Computed values

With HSE06 ΔSCF on r2SCAN geometries, we obtain for an O atom (of a hydroxyl; neighbours Ga at 1.89 Å (which has 4 O), Zn at 2.03 Å (4 O), Zn at 2.13 Å (5 O); H at 1.018 Å; 1.02 Å from the defect) at interstitial H (charge +1; as a hydroxyl; nearest metals Ga at 2.2 Å, Zn at 2.4 Å, Zn at 2.4 Å, Zn at 2.5 Å and In at 2.7 Å) in melt-quenched amorphous InGaZnO₄ (quench rate 3 K/ps) (remark: a learned potential made the glass; without the cell's charged background, about 0.2 eV higher per unit of positive charge) an O 1s core-level binding energy shift relative to the O average in the defect-free film of 1.05 eV.